[HLE17] C10H14N4NiO10 [P-1, No. 2]: net magnetic moment μ = 0.05 μB/atom
[r²SCAN] CuTbAs2 [P4/nmm, No. 129], +0.75% (001) biaxial strain: net magnetic moment μ = 1.52 μB/atom
[r²SCAN+rVV10] Au3Co [Pm-3m, No. 221] (remark: not the ground state; doubtful): net magnetic moment μ = 0.51 μB/atom
[DSH] C4H12Br4FeP [F-43m, No. 216], under biaxial strain of +2% in the (001) plane, other dimensions fixed: net magnetic moment μ = 0.23 μB/atom
[B3PW91] TlMnF3 [Pm-3m]: net magnetic moment μ = 0.00 μB/atom
[GGA-PBEsol] D03 GaMn3 (remark: not the ground state): net magnetic moment μ = 0.73 μB/atom [experimental value: GaMn3 (cubic D0_3, Fm-3m): saturation moment per atom = 0.133 μB (film, 300 K, on V-buffered MgO, possible atomic disorder)]
[GGA-PBEsol] CoCr2Se4 [C2/m], +1.5% biaxial strain in the (001) plane: net magnetic moment μ = 1.00 μB/atom
[GGA-PBEsol] MnCu3Te4 [P-42m], on the lattice of MnFe3Te4: net magnetic moment μ = 0.30 μB/atom
[r²SCAN] Nb2VAlO8 [Cm, No. 8], magnetic moments reversed on every other (110) plane: net magnetic moment μ = 0.00 μB/atom
[HSE] Cu2Co2MoTa3 [P4mm, No. 99]: net magnetic moment μ = 0.26 μB/atom
[r²SCAN+rVV10] brownmillerite Fe2Sr2O5 [Pbcm, No. 57], [010] axis strained uniaxially by +1.6%: net magnetic moment μ = 1.08 μB/atom
[HISS] MoBr4 [C2/m, No. 12]: net magnetic moment μ = 0.20 μB/atom